Calculations on Al3 As1 In1 P3 (P3m1, #156) with DFT-HSE06 yield a calculated minimum direct band gap of 2.376 eV. Calculations on Y2Ga2Se (C2/m) with DFT-r2SCAN yield a calculated VBM–CBM gap of 0.00 eV. Calculations on TaGe2 (P6222) (at 5 GPa) with DFT-PBEsol yield a lowest zone-centre optic mode frequency (negative when imaginary) of 73.81 cm-1. With DFT-r2SCAN, we obtain for Sr2PdAuN (P4/mmm) a density of states N(E) averaged over approximately EF ± 0.2 eV of 0.235 states/eV per atom, an ab-plane unscreened plasma frequency of 1.271 eV, a bulk resistivity × MFP, directional mean of 64.00 10⁻¹⁶ Ω m² and an in-plane ρ0 × λ (⊥ c) of 95.96 10⁻¹⁶ Ω m².